First-principles data

Compound	System	Functional	Remark	Harmonic wavenumber of the band's lowest mode [cm-1]	Harmonic wavenumber of the band's highest mode [cm-1]
Si(100)-(2×1) with the dangling bond of each dimer atom saturated by H	band of the skeletal bend at CH bonded to two C and Ru (mixed with the antisymmetric Ru-C stretch of CH bonded to two C and Ru; 2 modes per cell) at the reacting site after the step Si-H* + RuCp2 → Si-Ru(C5H5)* + CpH, 1.2 nm² cell	r²SCAN+rVV10	the product may have lower forms	585	590